{"formula": "Zn₃CuLa₂Ge₄", "sg": "No. 115", "xc": "r2SCAN meta-GGA", "distance between the nearest zinc and germanium atoms [angstrom]": 2.44, "distance between the nearest copper and germanium atoms [angstrom]": 2.55, "distance between the nearest lanthanum and germanium atoms [angstrom]": 3.31}
{"formula": "AlLaSi", "sg": "No. 119", "xc": "r2SCAN meta-GGA", "CIELAB lightness L*": 75, "CIELAB a* (+ red, − green)": 2, "colour coordinate b*": 3, "chroma (C*_ab)": 4}
{"formula": "Mg₂PbCl₆", "sg": "No. 162", "xc": "r2SCAN+rVV10 shifted to the HSE06 gap", "n_∞": 1.85, "high-frequency dielectric constant ε_∞": 3.44, "index of refraction n for 589 nm light": 1.90, "Δn(λ → ∞)": 0.004, "589 nm birefringence": 0.005, "Abbe number V_d": 29}
{"formula": "MnN", "sg": "No. 216", "xc": "r2SCAN meta-GGA", "interband imaginary permittivity ε″ at 3 eV": 10, "interband imaginary permittivity ε″ at 5 eV": 4.0}